r2SCAN run on La₂IrPt [P3̄m1, no. 164] finished: ρ_calc = 10.67 g/cm^3, decomposition energy (negative if stable) = -8 meV atom⁻¹, cohesive energy = 6.21 eV per atom, density of states at the Fermi energy = 0.63 per eV per atom
r2SCAN run on KAgF₃ [P2₁/c, no. 14] finished: ρ_calc = 4.25 g/cm^3, decomposition energy (negative if stable) = -27 meV atom⁻¹, density of states at the Fermi energy = 0.17 per eV per atom
r2SCAN run on perovskite LaLuO₃, spin-restricted finished: ρ_calc = 8.21 g/cm^3, cohesive energy = 7.14 eV per atom
PBE run on Ni₃Cu [I4/mmm, no. 139] finished: ρ_calc = 8.95 g/cm^3, decomposition energy (negative if stable) = 30 meV atom⁻¹, cohesive energy = 4.42 eV per atom, density of states at the Fermi energy = 1.20 per eV per atom
r2SCAN+rVV10 run on K₂NaSb [P4₂/mmc, no. 131] finished: ρ_calc = 2.83 g/cm^3, decomposition energy (negative if stable) = 39 meV atom⁻¹, cohesive energy = 1.98 eV per atom
PBEsol run on HgZnGeS4 [I-4] finished: ρ_calc = 4.91 g/cm^3
r2SCAN run on Li₅ReN₄ [Pmmn, no. 59] finished: ρ_calc = 4.28 g/cm^3, cohesive energy = 4.25 eV per atom
PBE run on URh₃Be₂ [P6/mmm, no. 191] finished: ρ_calc = 11.10 g/cm^3, decomposition energy (negative if stable) = 38 meV atom⁻¹, cohesive energy = 5.67 eV per atom, density of states at the Fermi energy = 1.10 per eV per atom
r2SCAN+rVV10 run on ZnBe2CrN4 [I-4] finished: ρ_calc = 4.39 g/cm^3, decomposition energy (negative if stable) = 123 meV atom⁻¹, cohesive energy = 4.72 eV per atom
r2SCAN run on Mg₃AlN₃ [R3m, no. 160] finished: ρ_calc = 2.85 g/cm^3, decomposition energy (negative if stable) = 71 meV atom⁻¹, cohesive energy = 4.35 eV per atom; vs experiment: Mg3AlN3 (hexagonal): density 2.8 g/cm³
r2SCAN run on Pt₈Ga₃Ge [Pm, no. 6] finished: ρ_calc = 16.98 g/cm^3, decomposition energy (negative if stable) = 28 meV atom⁻¹, cohesive energy = 5.34 eV per atom, density of states at the Fermi energy = 0.316 per eV per atom
PBE run on NaB₃O₅ [Pc, no. 7] finished: ρ_calc = 2.35 g/cm^3, cohesive energy = 6.30 eV per atom; vs experiment: (Na2O)0.25(B2O3)0.75 (alloy, amorphous): density 2.266 g/cm³ (annealed glass, batch composition, Archimedes in kerosene)
r2SCAN run on Ti3AlC4 [Immm] finished: ρ_calc = 4.59 g/cm^3, decomposition energy (negative if stable) = 299 meV atom⁻¹, cohesive energy = 6.50 eV per atom, density of states at the Fermi energy = 0.43 per eV per atom
r2SCAN+rVV10 run on Cs₂TlNbTe₄ [Fddd, no. 70] finished: ρ_calc = 4.88 g/cm^3, decomposition energy (negative if stable) = 50 meV atom⁻¹, cohesive energy = 3.38 eV per atom
r2SCAN+rVV10 run on RbTcF₄ [C2/c, no. 15] finished: ρ_calc = 4.70 g/cm^3, decomposition energy (negative if stable) = 157 meV atom⁻¹, cohesive energy = 4.37 eV per atom
r2SCAN run on EuSeO₃ [R3c, no. 161] finished: ρ_calc = 5.68 g/cm^3, cohesive energy = 4.56 eV per atom